First-principles data

Q: What does GGA-PBEsol give for Fe6VTi5 (Immm, #71)?
A: The D(E) averaged from about 0.4 eV below to about 0.4 eV above EF is 0.838 states/eV per atom, the spin polarization near EF is 5.24 % and the largest atomic spin magnetic moment is 0.074 μ_B.

Q: What does BLYP give for AuPt4Mn5 (P4/mmm, #123) (magnetic ordering: ferromagnetic)?
A: The D(E) averaged from about 0.4 eV below to about 0.4 eV above EF is 0.633 states/eV per atom, the spin polarization near EF is -40.00 % and the largest atomic spin magnetic moment is 3.827 μ_B.